| formula | space group | method | result |
|---|---|---|---|
| CsAgZnS2 | Cmme | r2SCAN+rVV10 shifted to the HSE06 gap | long-wavelength refractive index 2.21; high-frequency dielectric constant 4.86; real refractive index (589 nm) 2.31; birefringence Δn at long wavelengths 0.110; double refraction for 589 nm light 0.154; Abbe value 16 |
| Cd3AsBrCl2 | No. 6 | r2SCAN+rVV10 | V/N 30 Å3/atom |
| Y3Mg2Pd3In | Amm2 | r2SCAN | average QTAIM atomic volume of Y 16.9 Å³; average QTAIM atomic volume of Mg 8.0 Å³; average QTAIM atomic volume of Pd 34.4 Å³; average QTAIM atomic volume of In 25.5 Å³ |
| Y2Rh5As2 | P4/mmm | r2SCAN | ratio of absorption cross-section to particle volume for a small sphere suspended in water at wavelengths of 400 to 700 nm 17 μm²/μm³; ratio of absorption cross-section to particle volume for a small sphere suspended in water at wavelengths of 700 to 1350 nm 3.8 μm²/μm³ |
| ScMg5In2 | No. 38 | r2SCAN | scandium 3d occupation number per atom 2.1; occupied Sc 3d band centre relative to E_F -1.31 eV; indium 5s occupation number per atom 1.6; occupied In 5s band centre relative to E_F -5.82 eV; indium 5p occupation number per atom 3.5; occupied In 5p band centre relative to E_F -2.44 eV |
| Y6Bi2AsTe3 | No. 12 | r2SCAN+rVV10 | occupied Te 5p band centre relative to E_F -4.30 eV |
| C16H22ORu | No. 2 | r2SCAN+rVV10 shifted to the HSE06 gap | long-wavelength refractive index 1.83; high-frequency dielectric constant 3.35; real refractive index (589 nm) 1.87; birefringence Δn at long wavelengths 0.101; double refraction for 589 nm light 0.118; Abbe value 29 |
| Tl4Er3ScS8 | No. 166 | r2SCAN+rVV10 | V/N 25 Å3/atom |